tetragonal Ru2ErSi2 (I4/mmm) by r2SCAN → dNN(Ru–Si) 2.36 Å, dNN(Er–Ru) 3.15 Å
Sc5TiP6 (C2/m) by r2SCAN → dNN(Ti–P) 2.56 Å, dNN(Sc–P) 2.63 Å
tetragonal GaMn2CrN (P4/mmm) by r2SCAN → dNN(Cr–N) 1.97 Å, dNN(Mn–N) 1.98 Å, dNN(Mn–Ga) 2.80 Å
monoclinic Pb2VO9P2 (P21/c) by r2SCAN+U → dNN(P–O) 1.53 Å, dNN(V–O) 1.60 Å, dNN(Pb–O) 2.33 Å